- Sn6Ge7Si3 (space group Pm), neutral Sn-on-Ge antisite (site 2 of 7), 32-atom cell, from the pure elements: PBEsol ΔE$_{f}$ -0.05 eV
- rhombohedral Zr$_{2}$Ti$_{2}$VN$_{5}$ (space group R-3m, rhombohedral), neutral vanadium vacancy, 40-site supercell, all Δμ = 0 relative to the elemental phases: SG4 (remark: doubtful: it includes the strain energy of another functional's geometry) ΔE$_{f}$ 2.35 eV
- rhombohedral Pd$_{6}$AuSn$_{12}$ (space group R-3, rhombohedral), neutral Au interstitial, 38-site supercell, all Δμ = 0 relative to the elemental phases: HSE06 (remark: doubtful: it includes the strain energy of another functional's geometry) ΔE$_{f}$ -1.54 eV
- tetragonal Pd$_{12}$In$_{3}$Sb (space group P4/mmm, tetragonal), neutral H at an interstitial site, 32-site supercell, all Δμ = 0 relative to the elemental phases: r2SCAN ΔE$_{f}$ -0.28 eV
- tetragonal Ba$_{2}$AuInO$_{4}$ (space group P4/mmm, tetragonal), neutral Au vacancy, 32-site supercell, all Δμ = 0 relative to the elemental phases: r2SCAN ΔE$_{f}$ 2.10 eV
- K2CdSn (space group Cmcm), neutral Cd interstitial, 32-atom cell, from the pure elements: PBEsol ΔE$_{f}$ 1.01 eV
- monoclinic Sc$_{6}$As$_{5}$Te (space group C2/m, monoclinic), neutral Te-on-As antisite (site 1 of 3), 36-site supercell, all Δμ = 0 relative to the elemental phases: r2SCAN+D3(BJ) ΔE$_{f}$ 0.62 eV
- orthorhombic Sc$_{2}$IrBiO$_{8}$ (space group Cmmm, orthorhombic), neutral F at an interstitial site, 24-site supercell, all Δμ = 0 relative to the elemental phases: PBEsol (remark: not the ground state) ΔE$_{f}$ -0.84 eV
- rhombohedral Cd$_{3}$ZnSTe$_{3}$ (space group R3m, rhombohedral), neutral Cd-on-Zn antisite, 32-site supercell, all Δμ = 0 relative to the elemental phases: LDA (remark: doubtful: it includes the strain energy of another functional's geometry) ΔE$_{f}$ -0.08 eV
- tetragonal ScGeSe (space group P4/nmm, tetragonal), neutral Se interstitial, 24-site supercell, all Δμ = 0 relative to the elemental phases: r2SCAN ΔE$_{f}$ 1.13 eV
- tetragonal Hf$_{4}$CuZn$_{3}$ (space group P4/mmm, tetragonal), neutral Cu-on-Hf antisite (14-fold site), 32-site supercell, all Δμ = 0 relative to the elemental phases: vdW-DF2 (remark: doubtful: it includes the strain energy of another functional's geometry) ΔE$_{f}$ 0.01 eV
- rhombohedral Al$_{3}$B$_{2}$N$_{5}$ (space group R3m, rhombohedral), neutral Al vacancy (site 2 of 3), 40-site supercell, all Δμ = 0 relative to the elemental phases: WC (remark: doubtful: it includes the strain energy of another functional's geometry) ΔE$_{f}$ 7.99 eV